Computed values

We ran r2SCAN on hexagonal Mg₃Au in P6₃/mmc and found that its interband ε2 (3 eV) is 10 and its interband ε2 (5 eV) is 2.5. We ran r2SCAN on tetragonal Y₈GaGe₅ in I4̄ and found that its interband ε2 (3 eV) is 9.9 and its interband ε2 (5 eV) is 8.3. When LaIr2Zn9 in I41/amd is calculated with r2SCAN, the interband ε2 (3 eV) is 12 and the interband ε2 (5 eV) is 6.4. We ran r2SCAN on LaRhPtGe2 in P4/nmm and found that its interband ε2 (3 eV) is 9.7 and its interband ε2 (5 eV) is 8.0. When monoclinic Sc₄NiGa in P2₁/m is calculated with r2SCAN, the interband ε2 (3 eV) is 13 and the interband ε2 (5 eV) is 7.0. When orthorhombic V₃W₂Mo₃ in Immm is calculated with r2SCAN, the interband ε2 (3 eV) is 21 and the interband ε2 (5 eV) is 17. When Y2RhIrGa in Imm2 is calculated with r2SCAN, the interband ε2 (0.5 eV) is 66, the interband ε2 (0.75 eV) is 44, the interband ε2 (1 eV) is 27, the interband ε2 (1.25 eV) is 19, the interband ε2 (1.5 eV) is 19 and the interband ε2 (2 eV) is 12. When tetragonal Ti₂Cr in I4/mmm is calculated with r2SCAN, the interband ε2 (3 eV) is 17 and the interband ε2 (5 eV) is 7.5. We ran r2SCAN on orthorhombic Sr₃Zn₈In₃ in Immm and found that its interband ε2 (3 eV) is 7.9 and its interband ε2 (5 eV) is 4.2. We ran r2SCAN on rhombohedral LaZn₃ in R3̄m and found that its interband ε2 (3 eV) is 10 and its interband ε2 (5 eV) is 8.4. We ran r2SCAN on orthorhombic La₂NiRh₂ in Cmce and found that its interband ε2 (3 eV) is 18 and its interband ε2 (5 eV) is 8.3. When tetragonal LaRh₂SnP in P4/nmm is calculated with r2SCAN, the interband ε2 (0.5 eV) is 41, the interband ε2 (0.75 eV) is 34, the interband ε2 (1 eV) is 33, the interband ε2 (1.25 eV) is 21, the interband ε2 (1.5 eV) is 16 and the interband ε2 (2 eV) is 16.